Computed values

| compound | space group | system | theory | remark | shortest Al–Al distance [Å] | closest Al···Co contact [Å] | shortest Co–Co distance [Å] |
|---|---|---|---|---|---|---|---|
| Co-Al compound CoAl | Pm-3m | random vacancies on the Al sublattice, defect site fraction 11.8/100 overall, 24% on Al sites, spin-polarized with FM initial guess | DFT (PBEsol) | not fully relaxed | 2.60 | 2.26 | 2.19 |